Calculated properties

crystal, space group, theory, net magnetization [μ_B/atom]
rhombohedral MoCu2Br6, "R-3, #148", HSE06, 0.22